| Formula | Case | Theory | Remark | log base 10 of the number of barrier crossings per second per open site from the gas at 25 °C and 1 Torr | log base 10 of the number of barrier crossings per second per open site from the gas at 250 °C and 1 Torr | log base 10 of the number of barrier crossings per second per open site from the gas at 600 °C and 1 Torr | log10 of the rate constant in s⁻¹ for reaction from the adsorbed state at 25 °C | log10 of the rate constant in s⁻¹ for reaction from the adsorbed state at 250 °C |
|---|---|---|---|---|---|---|---|---|
| α-quartz SiO2(0001), fully dehydroxylated, Si–O–Si bridged | etch step (*O)3SiF + HCl(g) → (*O)2SiClF + *OH (HCl breaking the Si-O back bond; once the site has reacted with 1 HF), 1.44 nm² surface cell | transition-state theory on HSE06-D3(BJ)//r2SCAN+rVV10 with a ωB97M-V cluster correction | r2SCAN+rVV10 missed its lab check on barriers | -19.5 | -10.2 | -5.1 | -14.0 | -3.4 |